DFT results

Bi2GeO4(SO4) (I-4); HSE06 hybrid DFT; computed smallest valence-to-conduction band separation at the same k-point 4.30 eV; computed E_g (with SOC) 3.38 eV; D_calc 7.29 g/cm^3; E_compound − E_competing phases 98 meV per atom
monoclinic Ca3AlN3 (P2_1/c, monoclinic), (001) slab; r2SCAN+rVV10; γ_surf 1.24 J/m^2
triclinic MgAlSi10BO24 (P1, triclinic); r2SCAN meta-GGA; electron self-trapping energy 1.21 eV; self-trapped electron level depth 2.95 eV; depth of the self-trapped electron level on Mg 2.95 eV
monoclinic Ag2CoGeO4 (Pc, monoclinic); r2SCAN+U; heat of formation -1.11 eV atom⁻¹
tetragonal TaMo2O6 (P4_2nm, tetragonal), (110) slab; r2SCAN+U (remark: with the H2O split); adsorption energy for H2O bound to a cationic metal or metalloid centre -1.46 eV; cation-site adsorption energy of CO relative to that of H2O 0.44 eV
rock-salt SrO; an optimally tuned hybrid with spin-orbit coupling; computed E_gap 5.73 eV [observed: band gap 6.0 eV (NaCl type, approximate)]
Ba2Ru3O10 (C2/m); r2SCAN meta-GGA; net magnetic moment μ 0.01 μB per atom
hexagonal Ba4Ta2O9 (P6_3/m, hexagonal); r2SCAN meta-GGA; heat of formation -3.24 eV atom⁻¹
CuMg12Zn3Te16 (I-43m); r2SCAN+rVV10; D_calc 4.22 g/cm^3; cohesive energy per atom 3.05 eV atom⁻¹; Fermi-level density of states 0.306 per eV per atom
Ba2ScSbO6 (Fm-3m); r2SCAN, of the electrons alone, at long wavelengths; refr. index 2.049; Δn 0.000
monoclinic Rb3(SH)2(SeH) (P2_1/c, monoclinic); r2SCAN+rVV10; hole self-trapping energy 0.68 eV; position of the hole polaron level relative to the valence band edge 2.17 eV
triclinic HfZr3Sn4O12 (P1, triclinic); HSEsol; net magnetic moment μ 0.00 μB per atom